DFT results

r2SCAN meta-GGA run on HfO₂ [Pca2₁], nitrogen substituting for oxygen complexed with scandium substituting for hafnium (NO–ScHf), lowest formation energy configuration for each q (remark: the supercell may bias an open shell's anisotropy; not checked against measurements) finished: lowest principal value of the elastic dipole (positive if it expands the crystal) (charge +1, Fermi level at the valence band top) = -0.1 eV, middle principal value of the elastic dipole (positive if it expands the crystal) (charge +1, Fermi level at the valence band top) = 6.6 eV, highest principal value of the elastic dipole (positive if it expands the crystal) (charge +1, Fermi level at the valence band top) = 12.5 eV
r2SCAN meta-GGA run on 4H-CSi [P6₃mc], beryllium substituting for silicon complexed with the hydrogen interstitial (Be_Si–Hᵢ), lowest formation energy configuration for each q (remark: not checked against measurements) finished: lowest principal value of the elastic dipole (positive if it expands the crystal) (charge 0) = -4.5 eV, middle principal value of the elastic dipole (positive if it expands the crystal) (charge 0) = 3.4 eV, highest principal value of the elastic dipole (positive if it expands the crystal) (charge 0) = 12.4 eV
HSE06 hybrid DFT run on α-quartz O₂Si [P3₂21], germanium substituting for silicon complexed with the fluorine interstitial (Ge_Si–Fᵢ), lowest formation energy configuration for each q (remark: the supercell may bias an open shell's anisotropy; not checked against measurements) finished: lowest principal value of the elastic dipole (positive if it expands the crystal) (charge 0) = -1.4 eV, middle principal value of the elastic dipole (positive if it expands the crystal) (charge 0) = 0.4 eV, highest principal value of the elastic dipole (positive if it expands the crystal) (charge 0) = 10.7 eV